Computed values

formula	space group	case	theory	remark	result
the gas-phase reaction TiCl4(OMe2) → TiCl4 + Me2O	-	-	a collision-limit estimate on CCSD(T)//PBE0-D3(BJ)	not checked against measurements	log₁₀ of the upper-bound high-pressure-limit rate coefficient in s⁻¹ at 200 °C 12.9
a-SiO2 with a surface OH coverage of 4.1 per nm²	-	reaction [C11H19O2]* + Mo(CO)6 → [C11H19O2]Mo(CO)5* + CO at a full inhibitor layer of 2,2,6,6-tetramethyl-3,5-heptanedione (enol) (bound by Hthd + OH* → C11H19O2* + H2O; 1.4 per nm²), 1.45 nm² supercell, gas pressure 10 Pa	transition-state theory on r2SCAN+rVV10	not checked against measurements; an unconfirmed saddle; one patch of a glass that a learned potential made; the reference layer relaxed to a lower form; the slab has a lower form; with estimated vibrations	log10 of the pre-exponential factor for the reaction from the adsorbed state in s⁻¹ at 250 °C 12.1; log10[k(250 °C)/s⁻¹] for the adsorbed precursor state reacting -7.3
AsGeSe	Pnna	N replacing Se (N_Se)	HSE06 hybrid DFT	not checked against measurements	emission FWHM at 300 K for electron capture in charge state 0 0.35 eV
amorphous In-Ga-Zn oxide (In:Ga:Zn = 4:1:1)	-	In atom (bonded to 6 O; to 5 O without the defect; 2.60 Å from the defect) at interstitial H (charge -1; as a hydroxyl; nearest metals Zn at 2.3 Å, In at 2.5 Å, In at 2.6 Å, In at 2.6 Å and In at 2.8 Å)	LAK on r2SCAN geometries	such values missed their lab check, which had only other elements; a learned potential made the glass; it may ionize in a larger cell; metals trap two of the electrons, and in HSE06 such forms are almost never as stable as charge +1	indium-115 quadrupolar coupling C_Q -268 MHz
4H-SiC with SiO2 films on its polar faces	-	C atom (bonded to 1 C at 1.73 Å and 4 Si at 1.88 to 1.92 Å; 2.7 Å from the defect's centre; 1.4 Å into the 4H-SiC from the interface at the Si face (0001) of 4H-SiC) at interstitial H (charge +1; 0.6 Å into the amorphous SiO2 from the interface at the Si face (0001) of 4H-SiC) in a stack	HSE06 ΔSCF	atoms' shifts narrowly missed their lab check; one small model of the interface	C 1s BE shift vs. the same atom without the defect 2.87 eV
reaction Ta((CH3)3CN)(NH)* → Ta((CH3)3CN)N* + H* on N-terminated ε-TaN(10-11)	-	-	rev-vdW-DF2	-	N-H bond length in the transition state (breaking bond) 1.46 Å; magnitude of the TS imaginary frequency with the slab atoms held fixed 1347 cm⁻¹; Q_ads^TS (Bader, net) -0.61 e; ΔE_ZPE‡ for the forward reaction -0.17 eV
Hf(OiPr)4 adsorbed on Si(100)-(2×1), with one Cl on each dimer atom	-	intact molecule, surface coverage 0.42 nm^-2	HSE06-D3//r2SCAN+rVV10	not checked against measurements; counts from the monomer, though the vapour can be largely dimers	adsorption energy, defined as E(adsorbate/surface) − E(surface) − E(free adsorbate) -0.83 eV
bare Pt(111) slab	-	one impact of a neutral 4 eV Xe atom, 45° off-normal incidence, aimed along a line 1.53 Å from one top-layer Pt atom and 1.54 Å from another, substrate temperature 0 K, depths relative to the highest substrate atom, negative above it	r2SCAN molecular dynamics	one trajectory, not a mean	increase in potential energy at t = 466.3 fs 0.68 eV
tetragonal (P42/nmc) ZrO2 with Al on 6.25% of the cation sites and compensating vacancies on 1.56% of the O sites	-	clamped to the polar phase's (001) plane at 0% biaxial strain, in its own lowest orientation, one quasi-random Zr30Al2O63 cell	HSE06 on r2SCAN+rVV10 geometries	not checked against measurements	highest occupied level relative to that of the polar Pca2_1 film, aligned at the anions -0.14 eV; lowest unoccupied level relative to that of the polar Pca21 film, aligned at the anions 0.07 eV
amorphous InGaZnO4 surface at a coverage of 6.9 OH per nm²	-	Cl atom (in Cl3Si; bonded to Si; one of 3 alike) of reacted SiCl4 (split into Cl3Si (on O) and Cl (on Ga)), adsorption density 0.86 nm⁻²	PBEsol ΔSCF on r2SCAN+rVV10 geometries	its lab check passed, but had no case like this; one small patch, and a learned potential made the glass; the surface is metastable, as it has a lower form; other products may be lower	Cl 2p3/2 core-level binding energy (CLBE, from the surface's pre-adsorption vacuum level, aligned to one measured peak) 205.12 eV
reaction Mo((CH3)3CNH)N* + H* → MoN* + (CH3)3CNH2* on Mo/N-terminated β-Mo2N(001)	-	-	RPBE//rev-vdW-DF2	this method puts whole depositions too far uphill	energy change of the surface reaction, each species adsorbed on its own 0.78 eV
CaSi2 (calcium disilicide)	R-3m	complex of one Si atom on an Ca site and one Ca vacancy	r2SCAN meta-GGA	this method missed its lab check on diffusion in compounds	E_f,eff (300 °C, stoichiometric composition) 2.70 eV
amorphous In-Ga mixed oxide with a molar In-to-Ga ratio of 2:1	-	O atom (neighbours Ga at 1.87 Å (which has 4 O), Ga at 1.88 Å (3 O), Ga at 2.10 Å (6 O); 2.67 Å from the defect) at an O vacancy (charge +1; the missing O was bonded to 2 In and 2 Ga; nearest metals Ga at 1.8 Å, In at 2.5 Å, Ga at 2.6 Å, In at 2.8 Å and Ga at 3.4 Å)	r2SCAN meta-GGA	a learned potential made the glass; it may ionize in a larger cell; this form is never the stable one in HSE06	integrated s spin density within the atom's PAW sphere 0.009 electrons; p component of the local spin magnetization in the PAW sphere 0.059 electrons
wurtzite ZnO with Cd on 33.3% of the cation sites	-	stress-free, one quasi-random Zn32Cd16O48 cell, lowest unconstrained path found for polarization reversal in 48 formula units	r2SCAN+rVV10	-	transition-state cell volume normalised by the number of cation sites 26.32 Å^3; axial ratio c/a of the saddle-point configuration 1.562; calculated band-gap energy (at the transition state) 0.7 eV
isolated neutral As–Mo diatomic system	-	lowest-lying state found, measured from the free-atom dissociation limit	scalar-relativistic r2SCAN	not checked against measurements	pair potential V(r) at r = 2.2 Å -2.551 eV
α-aluminium trifluoride	-	Cl replacing F (Cl_F), dopant-favourable growth limit, (Δμ_Cl, Δμ_F) = (-2.37, -5.17) eV with respect to the elements	r2SCAN with HSE06 band edges	not checked against measurements	formation energy E_f of the defect with charge +1 for a Fermi level at the top of the valence band -1.17 eV; formation energy E_f of the defect with charge 0 for a Fermi level at the top of the valence band 1.27 eV; defect formation energy E^f for a mid-gap Fermi level 1.27 eV
SiMe3Cl adsorbed on bare In0.5Ga0.5As(110)	-	coverage 0.69 per nm², intact	r2SCAN+rVV10	this method missed its lab check; the alloy is an ordered stand-in	adsorption energy, defined as E(adsorbate/surface) − E(surface) − E(free adsorbate) -0.67 eV
amorphous In2O3	-	metal with a share of the trapped electrons at an O vacancy (charge 0)	r2SCAN ΔSCF	not checked against measurements; a learned potential made the glass; most sites may ionize in a larger cell; some sites aren't minima in HSE06; some sites include a lasting rearrangement of the glass	ΔE_B(In 3d) relative to the In average in the defect-free film (mean of 21 sites where the atom is In) -0.27 eV; minimum In 3d core-level binding-energy shift over 21 In sites (relative to the In mean in the defect-free film) -0.84 eV; In 3d core-level binding energy shift relative to the In average in the defect-free film (maximum over 21 sites where the atom is In) 0.21 eV; In 3d binding energy shift scatter (1σ, 21 sites where the selected atom is In) 0.22 eV; In 3d ⟨ΔE_b⟩ over the 4 sites with bonds to 3 O (zero at the mean In binding energy of the film without defects) -0.46 eV; In 3d ⟨ΔE_b⟩ over the 11 sites with bonds to 4 O (zero at the mean In binding energy of the film without defects) -0.24 eV
one hydrogen atom introduced into the amorphous Ti35Si22N43 structure	-	in one cell, at the most stable site, with nearby atoms Ti 1.89, Ti 1.89, N 2.61 Å away	r2SCAN meta-GGA	a learned potential made the glass	H vib. freq. (lowest of 3, fixed host) 586 cm⁻¹; H vibrational frequency (host atoms fixed, middle of three modes) 865 cm⁻¹; highest of the three H vibrational frequencies with host atoms fixed 1365 cm⁻¹
BHCl2(ads) → BHCl(ads) + Cl(ads) on the Mo(110) surface	-	-	rev-vdW-DF2	not checked against measurements	energy change of the surface reaction, each species adsorbed on its own -0.95 eV
an S vacancy near the interface of h-BN on monolayer MoS2	-	1.5 Å into the monolayer MoS2 from interface 1, total charge 0, reaction: the S vacancy + H2 → 2 H on its cations	RPBE	one path at one site in one model; may include a change elsewhere in the stack; not checked against measurements	activation energy of the forward reaction 0.32 eV; energy of the transition state relative to the final state 0.90 eV; reaction energy ΔE_r (E_FS − E_IS) -0.58 eV
Ta2C	P-3m1	interstitial Al	PBEsol on r2SCAN geometries	not checked against measurements	solution energy of Al relative to bulk Al 5.12 eV
zincite (zinc monoxide)	-	vanadium replacing Zn, defect charge +3, conc. 1E20 cm-3, w/o free-carrier scattering, directional avg.	r2SCAN + T-matrix and Boltzmann transport	this method missed its lab check on dopants that give free carriers; the defect's scattering is probably a little low	κ_L reduction at 300 K 46 %; additional thermal resistivity at 300 K 18 m K/kW
gas-phase dissociation AlMe2(O2CH)⁺ → AlMe2⁺ + O2CH	-	-	ωB97M-V//ωB97X-D3(BJ)	not checked against measurements	energy of dissociation at 0 K 3.02 eV